First-principles data

[PET-OMat-S (machine-learned potential)] Ni4Fe in C2/m, Ag_Ni, 1-in-24 replacement: substitution energy = 1.16 eV
[GGA-PBEsol] Mn3Sn in P63/mmc, (0001) surface, 8.5 Å film: average DOS within approximately ±0.2 eV of the Fermi level = 1.119 states/eV per atom, spin polarization near the Fermi level = -6.38 %, largest atomic spin magnetic moment = 2.669 μ_B